Within r2SCAN+SOC, Ca2IrGaN in P4/mmm is found to have a ΔEf of -0.6 eV/atom.